Computed values

When magnesium aluminum germanide (MgAl$_2$Ge$_2$) (space group P$\bar{3}$m1, trigonal) is calculated with DFT-HSE06, the computed band gap E$_g$ is 0.0 eV. When lutetium zirconium titanium oxide (Lu$_{16}$Zr$_{15}$TiO$_{56}$) (space group Cm, monoclinic) is calculated with DFT-HSE06, the computed band gap E$_g$ is 5.8 eV. When silver cadmium aluminum sulfide (AgCd$_2$AlS$_4$) (space group I$\bar{4}$2m, tetragonal) is calculated with DD-RSH-CAM with spin-orbit coupling, the computed band gap E$_g$ is 3.1 eV. We ran r2SCAN+rVV10 on a (11$\bar{2}$0)-oriented surface of RhTe (rhodium monotelluride) (space group P6$_3$/mmc, hexagonal) and found that its specific surface energy is 0.7 J/m^2. When intermetallic FeCo$_3$ (111) (space group Pm$\bar{3}$m, cubic) is calculated with RPBE, the H adsorption energy (RPBE) is -0.52 eV, the N adsorption energy (RPBE) is -0.44 eV and the DFT-RPBE ΔΔE_ads(H − N) is -0.078 eV. We ran DFT-r2SCAN on interstitial S in Hf4CN3 (space group R-3m) (remark: with one N atom pushed out of its site, with the framework broken) and found that its binding energy of a single interstitial S atom is -4.78 eV. We ran DFT-r2SCAN on Ba12MgAu7 (space group R-3) and found that its magnetic moment per atom is 0.0 μB/atom. We ran RPBE on intermetallic ScNbNi$_6$ (space group Pmm2, orthorhombic) and found that its H adsorption energy (RPBE) is -0.547 eV and its difference in adsorption energy (H minus CO) calculated with the RPBE functional is 1.07 eV.